According to TASK on r²SCAN geometries, GaAs (F-43m) at 6.25% Se occupancy of the As site (1.4×10²¹ Se atoms per cm³) (periodic array of neutral dopants, at the undoped r2SCAN lattice, no spin-orbit coupling) (remark: not checked against measurements; the Fermi level is uncertain; the sampled k-points may miss some valleys) has a Fermi energy measured from the bottom of the conduction band of 0.854 eV.